At the WC level, orthorhombic Sc2S2Se (Immm) (applied [001]–[100] shear of +3%) shows a computed smallest direct gap of 1.544 eV.

At the DFT (LDA) level, Ba3CaSe4 (P4/mmm) (remark: without LO-TO splitting) shows a maximum zone-center phonon frequency (no LO-TO splitting) of 197 cm-1.